Simulation summary

At the harmonic transition-state theory on RPBE//rev-vdW-DF2 level, *CH2NH → *CH2N + *H over Rh(111) shows a 200 °C forward rate constant, log10(k/s⁻¹) of 3.3, a 300 °C forward rate constant, log10(k/s⁻¹) of 5.1, a 400 °C forward rate constant, log10(k/s⁻¹) of 6.4, a log10(k_rev/s⁻¹) at 300 °C, per site at unit coverages of 2.6 and a common logarithm of the reaction probability per molecule striking the surface from the gas at 300 °C of -6.1.

According to DFT (r2SCAN), a Zn atom (neighbours O at 1.93, 1.94, 1.95 and 2.09 Å; nearest metal Zn at 2.68 Å; 3.91 Å from the defect) at interstitial H (charge +1; as a hydroxyl; nearest metals Zn at 2.4 Å, Zn at 2.5 Å, Zn at 2.6 Å, Zn at 2.6 Å and Zn at 2.7 Å) in amorphous ternary oxide containing indium and zinc in a mole ratio of 1 to 5 (remark: such values missed their lab check; a learned potential made the glass; includes a lasting rearrangement of the glass) has a zinc-67 quadrupolar coupling C_Q of 16.8 MHz and an asymmetry ηQ of the quadrupole coupling tensor of 0.42.

According to DD-PBE0 on HSE06 geometries, a vacant Zn site complexed with a Sn substitutional on Zn (VZn–SnZn) in B4 zinc oxide (charge +2, spin 1, about Cs symmetry, nucleus: O with 4 Zn at 1.95 to 1.99 Å, 3.0 Å from the atom with the most spin, mean of 2 alike) has a ¹⁷O Fermi contact term of -2.28 MHz, a ¹⁷O dipolar hyperfine coupling T (A∥ = a_iso + 2T) of -3.44 MHz, a ¹⁷O quadrupolar coupling constant CQ of -0.64 MHz and a local spin population from Voronoi analysis of 0.037 electrons.

According to DFT (r2SCAN), H at an interstitial site in amorphous In-Ga-Zn oxide (In:Ga:Zn = 3:1:2 at. ratio) (168-atom sample no. 3) (remark: a learned potential made the glass; not checked against measurements; the RPA puts such levels lower in energy; the trap may ionise in a larger cell) has a CTL (+1/-1) depth from the CBM, most stable site at each charge of -0.83 eV.

According to transition-state theory on RPBE//r²SCAN+rVV10, the reaction NH3(g) → NH2* + H* (dissociative adsorption; NH2 goes to the Si atom and H to the C atom) at an atom of a step's edge and a top atom bonded to it (bare C and bare Si) on otherwise H-covered 4H-SiC(0001) with bilayer steps (2.62 nm² cell) (remark: r2SCAN+rVV10 missed its lab check on barriers) has a lg(k/s⁻¹), adsorbed state → TS, at 1100 °C of 10.7, a lg(k/s⁻¹), adsorbed state → TS, at 1350 °C of 11.1 and a lg(k/s⁻¹), adsorbed state → TS, at 1600 °C of 11.3.

At the transition-state theory on ωB97M-V//PBE0-D3(BJ) level, the gas-phase reaction GeCl3(NEtMe) → GeHCl3 + MeN=CHMe (remark: not checked against measurements) shows a log10[k∞(200 °C)/s⁻¹] of -17.5, a log10[k∞(300 °C)/s⁻¹] of -12.1 and a log10[k∞(400 °C)/s⁻¹] of -8.3.

At the vdW-DF2 level, SiMe3(OMe) adsorbed on bare RuAl(110) (coverage 1.00 per nm², intact) (remark: the same calculation in r2SCAN+rVV10 missed its lab check; at best metastable, as a reacted form is lower in r2SCAN+rVV10) shows an E_ads (negative for stable adsorption) of -0.58 eV.

At the optB88-vdW//rev-vdW-DF2 level, the reaction NH* + O* → OH* + N* on Mo/Si-terminated tetragonal MoSi2(110) (remark: not checked against measurements) shows a reaction energy relative to isolated adsorbed species, without coadsorbate interactions of 0.51 eV.

According to ωB97M-V/SMD//B3LYP-D4, the aqueous cleavage of the Ti-N bond of Ti(OH)3-NH2 (a cluster model of the oxidised surface of a nitride of Ti) by HF with H3O⁺ (3 further explicit waters, etchant at 1 mol/L, its parts already together, a path on which the metal first binds the new group) (remark: this method missed its lab check; includes the metal's uptake of water; the metal may hold too few waters) has a free energy of the pre-reaction complex with respect to the isolated reactants at 25 °C of -60.6 kJ mol⁻¹, a ΔG_TS1 vs. isolated reactants (Ti–F bond making plus 2 H transfers, T = 25 °C) of -39.6 kJ mol⁻¹, a relative Gibbs energy ΔG of the intermediate (bond uncleaved, incoming non-water group bound to the metal, 25 °C, separated reactants as zero) of -98.0 kJ mol⁻¹, a ΔG_TS2 (Ti-N breaking + H transfer, T = 25 °C, relative to the free reactants) of -54.8 kJ mol⁻¹ and a ΔGPC relative to isolated reactants (T = 25 °C) of -87.5 kJ mol⁻¹.

According to HSE06 on r²SCAN+rVV10 geometries, rhombohedral-stacked bilayer BN (Ab Bc from bottom to top) (under a vertical pressure of 0.5 GPa, sites lettered from the bottom, anions in capitals) (remark: not checked against measurements) has an E_VBM(K) − E_vac (top side) of -6.504 eV, a layer 1 contribution to the VBM (layers counted from the bottom) of 100 % and a layer 2 contribution to the VBM (layers counted from the bottom) of 0.00 %.

At the transition-state theory on r²SCAN+rVV10 level, the reaction Hf(NMe2)4 → HfC8H24N4(H)* (in which the surface's O-H bond parts, with what it took from the surface in brackets; Hf(NMe2)4 = tetrakis(dimethylamido)hafnium) at a full inhibitor layer of hexanethiol (bound by HexSH + OH* → C6H13S* + H2O; 4.2 per nm²) on amorphous HfO2 with 6.7 OH per nm² (1.19 nm² cell, gas at 10 Pa) (remark: not checked against measurements; one patch of a glass that a learned potential made; other bonds change too; the product can fall back, so it assumes a further step that takes 1 s; with estimated vibrations) shows a log10(net TOF / s⁻¹) at 150 °C, without competing reactions of -20.6, a log10(net TOF / s⁻¹) at 250 °C, without competing reactions of -18.5 and a log10(net TOF / s⁻¹) at 350 °C, without competing reactions of -18.7.

According to HSE06 (relaxed in HSE06), fluorine incorporated in place of oxygen in an amorphous Ga-Zn-O network (Ga-to-Zn ratio of 2 to 1) (at an O site originally bonded to Ga at 1.83 Å, Ga at 1.94 Å, Zn at 2.09 Å, Fermi level at the conduction band minimum, against ½F2 and ½O2) (remark: a learned potential made the glass; not checked against measurements; one site in one model) has an energy required to form the defect in charge state +1 of -0.31 eV and an energy required to form the defect in charge state -1 of 0.68 eV.